Simulation summary

Task: estimate the LAK on r2SCAN geometries result for an H atom (neighbours In at 1.80 Å (which has 4 O), In at 2.22 Å (5 O); nearest O at 2.63 and 2.67 Å) at an O vacancy holding one H (charge +1; as H on metal; the missing O was bonded to 2 In and 2 Zn; nearest metals In at 2.0 Å, Zn at 2.2 Å, In at 2.2 Å, Zn at 2.3 Å and Ga at 3.4 Å) in InGaZnO4 (amorphous, low density, 5.24 g/cm³) (remark: such values missed their lab check, which had only other elements; a learned potential made the glass).
Answer: nuclear quadrupole coupling constant C_Q of ²H 0.049 MHz and electric-field-gradient (EFG) asymmetry η 0.27